Computed values

[transition-state theory on optB88-vdW//r2SCAN+rVV10] amorphous SiO2 film surface with an areal OH density of 4.1/nm², reaction O-[C4H12NSi]* + HfCp2Me2 → O-Hf(C5H5)2Me* + [C4H12NSi]Me (HfCp2Me2 = bis(cyclopentadienyl)dimethylhafnium) at a full inhibitor layer of bis(dimethylamino)dimethylsilane (bound by SiMe2(NMe2)2 + H* → SiC4H12N* + C2H7N; 2.1 per nm²), 1.45 nm² surface unit cell, gas-phase pressure of 10 Pa (remark: not checked against measurements; a higher saddle may lie on the way; from a constrained structure, not a true saddle; one patch of a glass that a learned potential made; the slab has a lower form; with estimated vibrations): log10 of the forward rate constant from the adsorbed state (s⁻¹) at 250 °C = -16.8